First-principles data

r²SCAN-D4//ωB97X-D3(BJ) gives the gas-phase dissociation GeCl3(hfac) → GeCl2(hfac) + Cl (hfac: hexafluoroacetylacetonato) (remark: not checked against measurements) a dissociation energy at 0 K of 2.79 eV. PBE0-D3(BJ)//ωB97X-D3(BJ) gives the gas-phase dissociation Ti(SiH3)(NMe2)3 → Ti(SiH3)(NMe2)2 + NMe2 (remark: not checked against measurements) a dissociation energy at 0 K of 3.45 eV. CCSD(T)//ωB97X-D3(BJ) gives the gas-phase dissociation LaCl2(OtBu) → LaCl(OtBu) + Cl (remark: not checked against measurements) a dissociation energy at 0 K of 5.26 eV. B2GP-PLYP-D3(BJ)//ωB97X-D3(BJ) predicts that the gas-phase dissociation As(NH2)(OtBu)2 → As(OtBu)2 + NH2 (remark: not checked against measurements) has a dissociation energy at 0 K of 3.04 eV. CCSD(T)//ωB97X-D3(BJ) predicts that the gas-phase dissociation GeMe2(CF3) → GeMe(CF3) + CH3 (remark: not checked against measurements) has a dissociation energy at 0 K of 2.05 eV. ωB97M-V//ωB97X-D3(BJ) gives the gas-phase dissociation CrO2(OiPr)2 → CrO2(OiPr) + OiPr (remark: not checked against measurements; the double hybrid and the other functionals disagree) a dissociation energy at 0 K of 2.91 eV. B2GP-PLYP-D3(BJ)//ωB97X-D3(BJ) gives the gas-phase dissociation AsH2(hmds) → AsH(hmds) + H (hmds: bis(trimethylsilyl)amido) (remark: not checked against measurements) a dissociation energy at 0 K of 2.76 eV. B2GP-PLYP-D3(BJ)//ωB97X-D3(BJ) gives the gas-phase dissociation SnH3(hmds) → SnH2(hmds) + H (hmds: bis(trimethylsilyl)amido) (remark: not checked against measurements) a dissociation energy at 0 K of 3.05 eV.